DFT results

We ran HSE06 on Ba2Mg4CoPt (Amm2) (Amm2 configuration, 44% heteroatomic pairs) (remark: doubtful: it includes the strain energy of another functional's geometry) and found that its enthalpy of formation is -0.32 eV/atom. We ran HSE06+D3(BJ) on C10H6Cl2N2O4 (P-1) ((001) in-plane biaxial strain of -2%) (remark: doubtful: the cell isn't fully relaxed) and found that its theoretical E_gap is 2.38 eV. When SnSb2O6 (C2/c) is calculated with SOGGA11, the enthalpy of formation is -0.94 eV/atom. We ran PBEsol on AgPbTeF (P4/nmm) and found that its lattice constant a is 4.216 Å, its lattice parameter c is 9.793 Å, its density is 8.809 g cm⁻³ and its mean nearest-neighbour distance is 2.713 Å. When digallium pentatelluride (Ga2Te5) (I4/m) (uniaxial ε_[100] = +3%, ε⊥ = 0) is calculated with PET-OMat-S+D3(BJ) (machine-learned potential), the E(ε) − E(0) is 3.940 meV per atom and the axial stress under uniaxial loading (tensile positive) is 1.297 GPa. When ordered Si0.2Ge0.8 (R-3m) (at p = 1.5 GPa) is calculated with HSE06, the lattice constant a is 3.955 Å, the lattice parameter c is 48.40 Å, the density is 4.842 g cm⁻³, the mean nearest-neighbour distance is 2.414 Å, the shortest Si–neighbor distance in the first coordination shell is 2.393 Å and the first-shell Si bond distance (max.) is 2.395 Å. We ran PBEsol on Cd3LaZr2 (P4/mmm) (remark: without LO-TO splitting) and found that its highest phonon wavenumber at q = 0 (without LO–TO splitting) is 166 cm^-1. We ran PBEsol+D3 on C6N6O3 (P21) ((001) in-plane biaxial strain of +1.5%) (remark: doubtful: the cell may not be fully relaxed) and found that its average electron effective mass is 2.82 m_0. When Pb2CuWO6 (C2/m) is calculated with r²SCAN (remark: doubtful), the average electron effective mass is 0.63 m_0. We ran r²SCAN on TaNb2Mo3 (I4/mmm) (I4/mmm configuration, 67% heteroatomic pairs) and found that its density is 10.88 g cm⁻³, its mean nearest-neighbour distance is 2.784 Å, its lattice constant a is 4.553 Å and its lattice parameter c is 19.28 Å. When Sr3Bi2 (R-3c) is calculated with PBEsol, the longitudinal sound speed in the polycrystalline material is 2.609 km/s, the isotropic aggregate VS is 1.242 km/s and the Debye characteristic temperature from elastic data is 117.2 K. We ran PBEsol on YV2Ru3 (P4/mmm) (at p = 3 GPa) and found that its theoretical E_gap is 0.00 eV.